Simulation summary

At the rev-vdW-DF2//r2SCAN+rVV10 level, the removal of one surface atom as Ni(g) on initially bare Ni(100), after adsorbing 16.7 N per nm² (0.96 nm² cell) (remark: not checked against measurements; a rebuilt layer, which a real surface needn't reach; an upper bound; its electronic state is in doubt) shows a lowest removal energy found among the sites, with any ligands supplied by the surface of 6.30 eV. At the RPBE//r2SCAN+rVV10 level, the removal of one surface atom as W(g) on initially bare W(110), after adsorbing 21.2 H per nm² (0.85 nm² cell) (remark: not checked against measurements; an upper bound) shows a lowest removal energy found among the sites, with any ligands supplied by the surface of 8.15 eV. According to HSE06//r2SCAN+rVV10, the removal of one surface atom as ZnCl2(g) on InGaZnO4 (amorphous, OH-terminated, rearranged) with Cl substituted for OH at an areal density of 6.9 nm⁻² (1.16 nm² surface cell) (remark: not checked against measurements; a rebuilt layer, which a real surface needn't reach; an upper bound; one patch of a glass that a learned potential made) has a lowest removal energy found among the sites, with any ligands supplied by the surface of 2.35 eV. At the r2SCAN+rVV10 level, the removal of one surface atom as SiBr2(g) on Si(110) with one H on every top Si atom after H→Br exchange of 9.6 per nm² (1.25 nm² surface cell) (remark: not checked against measurements; a rebuilt layer, which a real surface needn't reach; an upper bound) shows a lowest removal energy found among the sites, with any ligands supplied by the surface of 4.15 eV. At the RPBE//r2SCAN+rVV10 level, the removal of one surface atom as H2O(g) on hydroxylated bixbyite In2O3(111) (3.4 bridging OH/nm²) after adsorption of 1.1 HF/nm² (1.78 nm² surface cell) (remark: not checked against measurements; a rebuilt layer, which a real surface needn't reach; an upper bound) shows a lowest removal energy found among the sites, with any ligands supplied by the surface of 0.83 eV. At the RPBE//r2SCAN+rVV10 level, the removal of one surface atom as SiCl3(g) on Si0.5Ge0.5(100)(2×1) with one H on each dimer atom and 4.9 HCl per nm² adsorbed onto it (1.23 nm² surface cell) (remark: not checked against measurements; a rebuilt layer, which a real surface needn't reach; an upper bound; one random arrangement of the alloy) shows a lowest removal energy found among the sites, with any ligands supplied by the surface of 1.94 eV. According to rev-vdW-DF2//r2SCAN+rVV10, the removal of one surface atom as GaF3(g) on rearranged clean β-Ga2O3(010) + 5.1 adsorbed HF per nm² (1.37 nm² surface cell) (remark: not checked against measurements; a rebuilt layer, which a real surface needn't reach; an upper bound) has a lowest removal energy found among the sites, with any ligands supplied by the surface of 4.18 eV. At the HSE06//r2SCAN+rVV10 level, the removal of one surface atom as GeBr(g) on initially unpassivated, dimerized germanium (100) in the buckled p(2×2) structure, after adsorbing 6.3 bromine atoms per nm² (1.28 nm² surface cell) (remark: not checked against measurements; an upper bound) shows a lowest removal energy found among the sites, with any ligands supplied by the surface of 4.51 eV.